DFT results

compound	system	method	remark	interatomic distance between the reacting tungsten and oxygen atoms at the transition state [angstrom]	interatomic distance between the reacting fluorine and silicon atoms at the transition state [angstrom]	interatomic distance between the reacting tungsten and fluorine atoms at the transition state [angstrom]	interatomic distance between the reacting oxygen and silicon atoms at the transition state [angstrom]
a-SiO2 slab with 4.1 surface OH per nm²	reaction [C2H3O2]* + WF6 → F* + [C2H3O2]WF5 at a full inhibitor layer of acetic acid (bound by AcOH + OH* → C2H3O2* + H2O; 3.4 per nm²), 1.45 nm² surface unit cell	r²SCAN+rVV10	an unconfirmed saddle; one patch of a glass that a learned potential made; the slab has a lower form	2.21	1.92	2.07	1.84